{"formula": "triclinic AgMnPO₄", "sg": "P-1", "case": "Si substituting for P (Si_P) (site 1 of 2), 1 out of 4", "xc": "r2SCAN meta-GGA", "lattice parameter a [angstrom]": 5.679, "b-axis lattice constant [angstrom]": 6.590, "c lattice constant [angstrom]": 9.621, "⟨d⟩ from the doped site to its 4 NNs [angstrom]": 1.641, "lattice volume change on a per-atom basis [%]": -1.809}
{"formula": "orthorhombic BaSrRu₂O₆", "sg": "Imm2", "xc": "MACE-MPA-0 (machine-learned potential)", "ΔEf [eV/atom]": -1.88}
{"formula": "orthorhombic SrI₂(001) surface", "sg": "Pnma", "case": "d_slab = 8.5 Å", "xc": "DFT (PBE)", "mean nearest-neighbour distance [angstrom]": 3.144, "slab thickness between the outermost nuclei [angstrom]": 9.104, "minimum interatomic distance [angstrom]": 2.942}
{"formula": "LiSbTe2", "sg": "R-3m", "case": "(11-20) surface, 8.5 Å film", "xc": "HSE06 hybrid DFT", "theoretical minimum direct band gap [eV]": 1.418}
{"formula": "orthorhombic TiNiSi₂", "sg": "Pmn2₁", "xc": "DFT-LDA", "N(E) within ~0.2 eV of EF [states/eV per atom]": 0.372}
{"formula": "orthorhombic LaSO(110) surface", "sg": "Cmce", "case": "d_slab = 13.4 Å", "xc": "rSCAN", "remark": "doubtful: it includes the strain energy of another functional's geometry", "surface energy [J m⁻²]": 0.97}
{"formula": "NaCl-type ThS(110) surface", "case": "d_slab = 6.0 Å", "xc": "DFT-LDA", "surface energy [J m⁻²]": 1.53}
{"formula": "trigonal ordered Mg₀.₇₅Zn₀.₂₅O(11-20) surface", "sg": "P3m1", "case": "d_slab = 6.4 Å", "xc": "MACE-MPA-0 (machine-learned potential)", "surface energy [J m⁻²]": 1.24}
{"formula": "CdAsO₃", "case": "sheet", "xc": "PET-OMat-S+D3(BJ) (machine-learned potential)", "average in-plane Young's modulus of the sheet [N/m]": 43.61}
{"formula": "tetragonal ZrW₂", "sg": "I4₁/amd", "case": "neutral W-on-Zr antisite defect (W_Zr), biaxially strained by -2.4% in the (001) plane, cell of 24 atoms", "xc": "DFT (PBEsol)", "N(E) within ~0.4 eV of EF [states/eV per atom]": 0.504}
{"formula": "InGa₂P₂As", "case": "(100) film, thickness ≈ 8 Å, indices referred to the ordered cell, Sb substituted for the outermost As", "xc": "SCAN", "ionisation energy [eV]": 5.19}
{"formula": "rhombohedral CdMg₂O₃", "sg": "R3", "xc": "mBJ", "effective mass of electrons [m0]": 0.42}
{"formula": "trigonal TaSiC₂(11-20) surface", "sg": "P3m1", "case": "d_slab = 4.8 Å", "xc": "MACE-MPA-0 (machine-learned potential)", "surface energy [J m⁻²]": 1.79}
{"formula": "monoclinic GaAl₆P₇", "sg": "Cm", "case": "neutral missing P atom (v_P) (site 1 of 7), 42-atom supercell, referenced to the pure elements", "xc": "DFT-LDA", "remark": "doubtful: it includes the strain energy of another functional's geometry", "formation enthalpy [eV]": 4.38}
{"formula": "A-type Y₂O₃(0001) surface", "sg": "P-3m1", "case": "d_slab = 5.9 Å", "xc": "DFT (PBE)", "surface energy [J m⁻²]": 0.71, "lab value": "Y2O3 (cubic, Ia-3): mean surface energy 1.66 J/m² (surface enthalpy)"}
{"formula": "rhombohedral ZnSiN₂", "sg": "R3m", "case": "neutral missing Si atom (v_Si), cell size N_atoms = 28", "xc": "vdW-DF-C09", "remark": "doubtful: the moment doesn't fit the electron count, so bands are partly filled on this k-mesh", "total magnetic moment per cell [Bohr magnetons]": 1.266, "largest local magnetic moment (spin contribution) [Bohr magnetons]": 0.968}
{"formula": "orthorhombic ordered Ge₀.₅Si₀.₅O₂", "sg": "C222₁", "case": "Fe substituting for Si (Fe_Si), 1 out of 4", "xc": "HSE06 hybrid DFT", "remark": "doubtful", "theoretical widest gap in the density of states around EF [eV]": 2.475}
{"formula": "Ti2Mo2TeSe7", "case": "sheet", "xc": "revPBE", "remark": "doubtful", "E_vac − E_CBM [eV]": 5.20}
{"formula": "alpha′-Ag3In", "sg": "Pm-3m", "case": "(111) surface, 9.8 Å film", "xc": "PBE+D3(BJ)", "work function φ [eV]": 4.31}
{"formula": "Si2CGe", "sg": "R3m", "case": "neutral Ge-on-Si antisite (next to 4 C), 32-atom cell, from the pure elements", "xc": "rSCAN", "remark": "doubtful: it includes the strain energy of another functional's geometry", "formation enthalpy [eV]": 0.82}
{"formula": "tetragonal PdCu₃", "sg": "P4/mmm", "case": "Au substituting for Pd (Au_Pd), biaxial ε∥ = -2% on (001), 25% Au", "xc": "DFT (PBE)", "N(E) within ~0.4 eV of EF [states/eV per atom]": 0.306}
{"formula": "D03 Fe₃Co(110) surface", "sg": "Fm-3m", "case": "d_slab = 8.0 Å", "xc": "r2SCAN+rVV10", "remark": "doubtful: it includes the strain energy of another functional's geometry", "surface energy [J m⁻²]": 2.87}
{"formula": "monoclinic ZnSnAsP", "sg": "Cc", "xc": "r2SCAN meta-GGA", "volumetric mass density [g/cm^3]": 5.038, "mean nearest-neighbour distance [angstrom]": 2.437, "lattice parameter a [angstrom]": 8.141, "b-axis lattice constant [angstrom]": 8.143, "c lattice constant [angstrom]": 7.059, "lattice angle β of the conventional cell [°]": 125.2}
{"formula": "tetragonal NaLuO₂", "sg": "I4₁/amd", "xc": "DFT (PBE)", "single-crystal elastic constant C44 [GPa]": 72.28, "Poisson's ratio from the Hill-averaged bulk and shear moduli": 0.231, "longitudinal acoustic velocity (polycrystalline average) [km/s]": 5.200, "vt (polycrystal) [km/s]": 3.074, "Debye temperature from elastic constants [K]": 434.3}